Simulation summary

Ag$_{3}$Cu$_{3}$Sn$_{2}$ (#6), -1% isotropic strain within the (001) plane by PBE -> lattice constant a 4.892 Å, lattice constant b 4.474 Å, lattice constant c 6.257 Å, density 9.116 g/cm³, mean distance to the nearest neighbour 2.725 Å, shortest distance from Cu to its first shell of neighbours 2.606 Å
SrFe$_{3}$Ge (#129) by PBE -> net magnetic moment 1.3 μB/atom
rock-salt KH by PBEsol (remark: without LO-TO splitting) -> highest zone-center phonon frequency 482 cm-1
Al$_{3}$P$_{2}$As (#156), +0.75% isotropic strain within the (10$\bar{1}$0) plane by GFN1-xTB (tight binding) -> lowest optical phonon at the zone centre (negative if imaginary) 60.70 cm⁻¹
Li$_{4}$Pd$_{2}$AgAl (#166), at the lattice parameters of Li$_{4}$Au$_{2}$AgAl by rev-vdW-DF2 -> theoretical band gap 0.0 eV
HfSSe (P-3m1) by rev-vdW-DF2 (remark: without LO-TO splitting) -> highest zone-center phonon frequency 314 cm-1
Si$_{2}$CGe (#156), +3% isotropic strain within the (0001) plane by PW91 -> density of states within about 0.2 eV of the Fermi level 0.098 states/eV per atom
NaInSe$_{2}$ (#166), +1.2% uniaxial strain parallel to [1$\bar{1}$00] by PBEsol -> energy relative to the unstrained cell 0.707 meV/atom, uniaxial stress, positive in tension 0.846 GPa
La$_{2}$LuAl$_{3}$Se$_{9}$ (#65), pressure: 6 GPa by SCAN -> theoretical band gap 0.0 eV
ordered Ge$_{0.5}$Si$_{0.5}$O$_{2}$ (#65), +1.2% uniaxial strain parallel to [100] by SevenNet-l3i5 (machine-learned potential) -> energy relative to the unstrained cell 1.783 meV/atom, uniaxial stress, positive in tension 5.354 GPa
6H-SiC (P63mc), started as P63mc by GW (G0W0 from PBE) -> theoretical smallest direct gap 4.082 eV; vs experiment: SiC (cubic, F-43m): smallest direct gap 6.0 eV (300 K)
LiMg$_{3}$Gd$_{4}$Cd$_{4}$ (#38) by PBE+U -> largest spin moment on one atom 7.170 μB